According to DFT-PBEsol, the Σ5 (310)[001] symmetric tilt CSL boundary in L1₂ Al$_{3}$Sc with Al substituted by Ti (areal solute density 1/1.06 nm⁻²) (remark: not checked against measurements) has a ΔE$_{seg}$ for the lowest-energy segregation site, bulk Al$_{3}$Sc substitutional reference (negative = attractive) of -1.42 eV.